Computed values

When a Ti dopant on a W site in 2H-WS2 (2H polytype, at the measured lattice, charge -2) is calculated with DFT-r2SCAN (remark: such values missed their lab check, which had only other elements), the S 2p binding-energy shift from the defect-free crystal in the initial-state approximation (average of 6 atoms 2.4 Å from the defect center) is -1.46 eV, the W 4f binding-energy shift from the defect-free crystal in the initial-state approximation (average of 6 atoms 3.2 Å from the defect center) is -1.02 eV and the S 2p binding-energy shift from the defect-free crystal in the initial-state approximation (average of 3 atoms 4.0 Å from the defect center) is -0.83 eV.
When ZrO2 with the monoclinic P21/c structure and dual cation substitution by Ba (3.12%) and Nb (6.25%) (stress-free, one quasi-random Zr29Nb2BaO64 cell) is calculated with DFT-r2SCAN (remark: not checked against measurements), the average ion-clamped dielectric constant ε∞ is 4.96.
We ran RPBE//rev-vdW-DF2 on TiCpCl2 adsorbed on Si-terminated C54-TiSi2(111) precovered with 18.4 Si per nm² (1.36 nm² cell) (remark: the same calculation in rev-vdW-DF2 missed its lab check on clean surfaces; the surface itself rearranges; the layer rearranges into a lower form than its reference; an adsorbed state may be short-lived; the layer is metastable) and found that its formation energy (reference phases: Ti(s), CH4(g), HCl(g), H2(g)) is 2.31 eV and its adsorption energy relative to that on the clean surface (positive = destabilized) is -1.03 eV.
When an O vacancy near the interface of orthorhombic Hf0.5Zr0.5O2(100) on amorphous Al2O3 (0.0 Å into the amorphous Al2O3 from interface 1, total charge 0, reaction: among the atoms of the O vacancy + H2, a step that breaks Al-H and Al-H and forms Zr-H and Hf-H) is calculated with RPBE (remark: one path at one site in one model; a more direct path may be much lower; a higher saddle may be missing; more than one step, with one saddle converged; not checked against measurements), the energy of the transition state with respect to the neutral site plus free H2 is 0.38 eV.
When a single Cu adatom at a close-packed step of Ir(100) is calculated with transition-state theory on RPBE with r2SCAN+rVV10's prefactor (remark: the same calculation in r2SCAN+rVV10 missed its lab check on barriers), the step-edge diffusion hop rate per path along the lower side of the step at 25 °C is 19000 s⁻¹, the step-edge diffusion hop rate per path along the lower side of the step at 100 °C is 960000 s⁻¹, the step-edge diffusion hop rate per path along the lower side of the step at 250 °C is 8.6e+07 s⁻¹ and the step-edge diffusion hop rate per path along the lower side of the step at 400 °C is 1e+09 s⁻¹.
We ran r2SCAN+rVV10 on single Cu adatom on a free-standing pristine 1H-MoSe2 monolayer (at the transition state for passing through) and found that its atom-to-midplane distance of the sheet is 0.00 Å, its Bader charge of Cu is 0.16 e, its Hirshfeld moment on Cu is 0.11 μ_B, its net spin magnetization is 1 μ_B, its shortest Cu-Mo distance is 2.29 Å and its shortest Cu-Se distance is 2.48 Å.
We ran DFT-r2SCAN on an O atom (bonded to 3 In; 3.05 Å from the defect) at an O vacancy (charge 0; the missing O was bonded to 4 In; nearest metals In at 1.6 Å, In at 2.1 Å, In at 2.1 Å and In at 2.7 Å) in amorphous In2O3 (a-In2O3) (remark: such values missed their lab check; a learned potential made the glass; it may ionize in a larger cell) and found that its ¹⁷O NMR quadrupolar coupling parameter C_Q is 5.01 MHz and its quadrupole asymmetry parameter η is 0.55.
When the reaction Si-N + HBr → Si-Br + H-N of one molecule with one Si-N bond in a-SiCN:H with 39 at.% H (modeled as Si36N22C28H54) (at one 1.76 Å bond picked as typical, with the attacked Si bonded to 1 H, 1 N and 2 C, and the leaving N to 3 Si at angles of 106° and 117° to the bond) is calculated with PBE0-D3(BJ) on r2SCAN+rVV10 geometries (remark: barely checked against measurements; the glass is a bond-switching model; probably about 0.2 eV too low, to judge by coupled cluster on molecules; the highest of 2 saddles), the ΔE‡ (relative to the separated gas molecule and glass) is 0.25 eV.
We ran r2SCAN+rVV10//rev-vdW-DF2 on the molybdenum (110) surface with adsorbed C6H6 (1.12 nm² cell) (remark: not checked against measurements; a forced packing, past saturation) and found that its average adsorption energy per adsorbate at a coverage of 3.6 nm⁻² (negative if bound) is -1.66 eV.
We ran DFT-PBEsol on tetragonal P42/nmc HfO2 with Ni substituting 3.12% of the cation sites and charge-compensating vacancies on 1.56% of the O sites (stress-free, one quasi-random Hf31NiO63 cell) (remark: the same calculation in r2SCAN+rVV10 missed its lab check; the tetragonal cell is distorted, and is tetragonal only on average; the cell is held, and may deform if free; functionals disagree widely) and found that its average clamped static dielectric constant is 71.6, its smallest principal component of the clamped static dielectric tensor is 20.3, its intermediate principal static dielectric constant at constant strain is 41.6 and its largest eigenvalue of the static dielectric tensor at fixed strain is 152.8.
We ran PBE0-D3(BJ)//ωB97X-D3(BJ) on gaseous Co(OSi(OH)3)(CO)2 and found that its singlet–triplet splitting E(S) − E(T) is 36.2 kJ mol⁻¹.
When an orthorhombic (Pca2_1) Hf0.5Zr0.5O2(001) ferroelectric capacitor with Mo(110) electrodes at zero bias (8 cation planes thick, ordered alloy, bcc Mo strained to fit the film, abrupt single-domain model, polarization counted from cubic fluorite, with 1/2 O removed and 1/2 N added for each outermost cation at its top interface, polarized toward the top interface, planes counted from the interface that the polarization points away from) is calculated with r2SCAN+rVV10 (remark: not checked against measurements), the out-of-plane polar off-centering of cations relative to anions in cation plane 2 is 0.27 Å, the out-of-plane polar off-centering of cations relative to anions in cation plane 3 is 0.28 Å, the out-of-plane polar off-centering of cations relative to anions in cation plane 4 is 0.28 Å, the out-of-plane polar off-centering of cations relative to anions in cation plane 5 is 0.29 Å, the out-of-plane polar off-centering of cations relative to anions in cation plane 6 is 0.28 Å and the out-of-plane polar off-centering of cations relative to anions in cation plane 7 is 0.30 Å.
We ran r2SCAN+rVV10 on an N atom (bonded to 3 C, and to Al of the surface) of intact adsorbed NMe3 on amorphous Al2O3 surface at a coverage of 7.2 OH per nm² (coverage 0.90 per nm²) (remark: one small patch, and a learned potential made the glass; the surface is metastable, as it has a lower form) and found that its minimum N–C bond length is 1.48 Å, its max. N-C bond distance is 1.49 Å, its length of the N-Al bond to the substrate is 2.10 Å and its height above the topmost non-hydrogen atom of the adsorbate-free surface is 0.2 Å.
We ran HSE06 ΔSCF on r2SCAN+rVV10 geometries on an N atom (in C2H6N; bonded to 2 C, and to Si of the surface) of reacted SiH(NMe2)3 (split into C4H13N2Si (on O) and C2H6N (on Si)) on dried amorphous SiO2 surface with strained, exposed Si and a free OH density of 1.4 nm⁻² (coverage 0.69 per nm²) (remark: not checked against measurements; one small patch, and a learned potential made the glass; the surface is metastable, as it has a lower form; other products may be lower) and found that its N 1s BE shift relative to N coordinated to 2 C and one Si in tris(dimethylamino)silane (TDMAS) vapor is 0.74 eV.
When a supported cluster of 5 aluminum atoms on bare β-Si3N4(0001) (unreacted with the surface) is calculated with DFT-PBEsol (remark: the same calculation in r2SCAN+rVV10 missed its lab check; the surface is metastable, as it has a lower form), the energy of the heaped or upright form less the flat-lying form is 0.63 eV.
We ran LAK on r2SCAN geometries on an O atom (bonded to 3 In and 1 Zn at 1.94 to 2.44 Å) in low-density a-InGaZnO4 model with ρ = 5.24 g·cm⁻³ (defect-free, quenched sample 4) (remark: such values missed their lab check; a learned potential made the glass; the sign means little, as η is near 1) and found that its ¹⁷O NMR quadrupolar coupling parameter C_Q is 1.95 MHz.